Computed values

Ba3SrNb2O9 (P63/mmc), under 4 GPa | HSE06@PBE | calculated electronic band gap 5.23 eV
alpha-BeSO4, uniaxial [110] strain of -3%, laterally clamped | HSE06+D3(BJ) | calculated minimum direct energy gap 9.324 eV
ZrSSe, sheet, on the lattice of MoSSe | PBE | mean density of states in a window of roughly ±0.2 eV centred on EF 0.759 states/eV per atom
NbAs (I41md) | PBE | lowest Γ-point phonon frequency excluding acoustic modes (imaginary reported as negative) 142.6 cm⁻¹